DFT results

crystal  symmetry  system  theory  remark  result
cubic yttrium oxide  -  defect pair of interstitial O and a Si dopant on an Y site  HSE06 hybrid DFT  some electrons of Si_Y(-2) may be the host's own  binding energy Eb for EF at the CBM (isolated defects minus complex) -0.39 eV
VMnAs  P4/nmm  (110) surface, ending in V over MnAs  r2SCAN meta-GGA  -  workfunction 4.0 eV
Bi6HfO16P2  C2  interstitial Hf  DD-RSH-CAM  further charges may be stable  trap level Et − Ev (0/+) 4.50 eV; trap depth Ec − Et (0/+) 0.47 eV
cerium aluminum vanadium sulfide (Ce3AlVS7)  P6_3  (10-10) surface plane, S termination above S and Ce  r2SCAN meta-GGA  -  position of filled surface states above the valence band edge 0.24 eV; unoccupied surface-state position below the conduction band edge 0.36 eV; direction-averaged surface stress (tensile positive) 1.1 N/m
α-quartz silica  P3_221  defect pair of a Sn dopant on a Si site and a Hf dopant on a Si site  HSE06 hybrid DFT  -  binding energy Eb for Hf_{Si}⁰ + Sn_{Si}⁰ ⇌ (Hf_{Si}-Sn_{Si})⁰ (isolated defects minus complex) -0.23 eV
strontium niobium oxide (Sr6NbO8)  Fm-3m  -  r2SCAN meta-GGA  -  cell volume per atom 17 A^3/atom
BiInO3 (bismuth indate)  C2/c  (11-1) surface plane, O termination above BiO2, from the bulk band edges  r2SCAN meta-GGA  -  VBM depth below vacuum 7.0 eV
tetragonal La-1111 (113)  -  half a plane of Fe2As2 termination above La, 2 O, La, Fe2As2 and La, from the bulk band edges  r2SCAN meta-GGA  -  VBM depth below vacuum 3.5 eV